Q: What does transition-state theory on HSE06-D3(BJ)//r²SCAN+rVV10 with a CCSD(T) cluster correction give for the reaction Si-H* + GaMe3 → Si-GaMe2* + CH4 (ligand exchange on a hydrogen-ended surface) on H/Si(111) at a coverage of one H on each first-layer Si (cell area 1.15 nm²) (remark: not checked against measurements)?
A: The log10 of the rate constant of crossing the barrier in s⁻¹ (from the adsorbed state, 300 °C) is -0.6 and the log10 of the rate constant of crossing the barrier in s⁻¹ (from the adsorbed state, 400 °C) is 1.2.

Task: estimate the transition-state theory on ωB97M-V//r²SCAN+rVV10 result for the etch step (*CH2)2(*O)SiF + HF(g) + HF(g) → (*CH2)(*O)SiF2 + *CH3 + HF(g) (HF breaking the Si-C back bond, with a second HF as the proton's relay; CH2 in place of two of the site's O neighbours) on hydroxylated α-cristobalite SiO$_2$(101) surface with a single-silanol density of 4.9 OH/nm² (1.63 nm² supercell) (remark: r2SCAN+rVV10 missed its lab check on barriers).
Answer: log10 of the rate constant of crossing the barrier in s⁻¹ (from the adsorbed state, 25 °C) -31.2, log10 of the rate constant of crossing the barrier in s⁻¹ (from the adsorbed state, 250 °C) -12.6 and log10 of the rate constant of crossing the barrier in s⁻¹ (from the adsorbed state, 600 °C) -2.7